LDA gives nitratine (NaNO3) [R-3c] (+1.5% biaxial strain in the (11-20) plane) an electron effective mass of 2.40 m0.
mBJ gives HgPbSe2 [P3m1] an electron effective mass of 0.22 m0.
LDA gives tetragonal ordered Hf0.25Zr0.75Se2 [#115] (remark: doubtful: the gap is so narrow that the bands may be inverted) an electron effective mass of 0.45 m0.
GGA-PBE gives rhombohedral ScInO3 [#161] an electron effective mass of 0.39 m0.
rev-vdW-DF2 gives rhombohedral SbI3 [R-3] (remark: doubtful) an electron effective mass of 0.48 m0.
GGA-PBE predicts that rhombohedral ordered Ge0.625Si0.375 [#160] has an electron effective mass of 0.27 m0.
GFN1-xTB (tight binding) gives a sheet of ordered MoS0.5Se1.5 (-0.75% biaxial strain in its plane) an electron effective mass of 0.60 m0.
r²SCAN predicts that InGaO3 [P63/mmc] (-0.8% biaxial strain in the (0001) plane) has an electron effective mass of 0.23 m0.
GGA-PBEsol predicts that rhombohedral YLuO2F2 [#160] has an electron effective mass of 1.37 m0.
GGA-PBE predicts that monoclinic Cd3S3O10 [#4] has an electron effective mass of 0.88 m0.
GGA-PBE predicts that H4MnO2BrCl [Cm] (remark: doubtful) has an electron effective mass of 2.55 m0.
r²SCAN gives monoclinic Al2YInN4 [#8] an electron effective mass of 0.24 m0.